NbNi2Ir (space group No. 59) by r2SCAN → charge-current spin polarization P_j (majority spin positive) 0.0 %, min. plasma freq. over all directions 2.28 eV, maximum plasma frequency over all directions 2.29 eV, resistivity–MFP product 27.5 10⁻¹⁶ Ω m², (ρλ)_min (best transport axis) 27.0 10⁻¹⁶ Ω m², ρλ figure of merit along the least favorable axis 28.3 10⁻¹⁶ Ω m²
Li6B3Sb (space group C2/m) by r2SCAN → charge-current spin polarization P_j (majority spin positive) 0.0 %
Nb2WO7F (space group No. 65) by r²SCAN+rVV10 → charge-current spin polarization P_j (majority spin positive) 0.0 %, Fermi velocity (RMS average) 5.17 10⁵ m/s, min. plasma freq. over all directions 1.58 eV, resistivity–MFP product 23.5 10⁻¹⁶ Ω m², (ρλ)_min (best transport axis) 10.1 10⁻¹⁶ Ω m², ρλ figure of merit along the least favorable axis 83.4 10⁻¹⁶ Ω m²
NaMnCdGe2 (space group No. 11) by r2SCAN → charge-current spin polarization P_j (majority spin positive) 0.0 %, min. plasma freq. over all directions 0.88 eV, maximum plasma frequency over all directions 4.04 eV, resistivity–MFP product 32.9 10⁻¹⁶ Ω m², (ρλ)_min (best transport axis) 16.6 10⁻¹⁶ Ω m², ρλ figure of merit along the least favorable axis 257.8 10⁻¹⁶ Ω m²